First-principles data

We ran HISS on Pt3Al (P-6m2) and found that its density of states within about 0.2 eV of the Fermi level is 0.312 states/eV per atom.
When Pd2AuZn3 (P4/mmm) (biaxial ε_∥ = +0.5%, (001) plane) is calculated with revTPSS, the density of states within about 0.2 eV of the Fermi level is 0.309 states/eV per atom.
When Fe3GaAl2 (P4/mmm) is calculated with LDA, the density of states within about 0.2 eV of the Fermi level is 1.086 states/eV per atom, the spin polarisation near the Fermi level is -73.99 % and the largest spin moment on one atom is 0.853 μB.
We ran HSE06+D3(BJ) on PtTe (R-3m) (+1.6% biaxial strain in the (0001) plane, other dimensions held) and found that its density of states within about 0.2 eV of the Fermi level is 0.372 states/eV per atom, its mean Fermi velocity is 9.811 10⁵ m/s, its energy relative to the unstrained cell is 8.513 meV/atom and its mean in-plane stress, positive in tension is 3.760 GPa.